When the reaction Si(CH3)3(N(CH3)2)* → Si(CH3)2(N(CH3)2)* + CH3* on Mo(110) is calculated with harmonic transition-state theory on RPBE//rev-vdW-DF2, the log₁₀(k_−1/s⁻¹), reverse step, per site with θ = 1 for each reacting adsorbate, T = 300 °C is -4.1 and the log10 of the reaction probability per gas-surface collision at 300 °C is -18.3. We ran harmonic transition-state theory on rev-vdW-DF2 on the dissociation of SiH₂N(C(CH₃)(NCH₃))(CH₃)* into SiHN(C(CH₃)(NCH₃))(CH₃)* and H* on Ru(0001) (remark: this method missed its lab check on barriers) and found that its log₁₀(k_−1/s⁻¹), reverse step, per site with θ = 1 for each reacting adsorbate, T = 300 °C is 11.5.